Hf2(CN2)F6 in I222; r2SCANh; magnetic moment 0.00 μB/atom
(11-21)-oriented Cr<sub>3</sub>N surface in P6<sub>3</sub>22, no. 182, spin-unpolarized; GGA-PBEsol; work function 4.81 eV
NaSmW2O8 in I-4, (114) surface; r2SCAN+rVV10; surface energy 0.93 J/m2
Sc14Ni3Ga3 in P42/nmc; r²SCAN; shear modulus 42 GPa; Young's modulus 107 GPa